DFT results

Calculations on a surface Y atom (bonded to 6 O, and to Cl of the adsorbate; 0.9 Å below the adsorbate-free surface's top heavy atom) beside reacted MoO2Cl2 (split into ClMoO2 (on O and Y) and Cl (on Y)) on bixbyite (Ia-3) Y₂O₃ with a hydroxylated (111) face carrying bridging OH at an areal density of 3.1 nm⁻² (areal coverage of 0.52 per square nanometer) with r²SCAN on r²SCAN+rVV10 geometries (remark: other products may be lower) yield a ground-state QTAIM charge of Y of 2.23 e and an Y Bader charge (core-hole state, incl. hole charge) of 2.54 e.